Within G₀W₀@r²SCAN (with r²SCAN's spin-orbit coupling added), YBi2TaO7 [Imma, #74] is found to have a theoretical direct QP gap (G₀W₀+SOC) of 3.12 eV and a theoretical E_g,dir − E_g (G0W0+SOC) of 0.15 eV.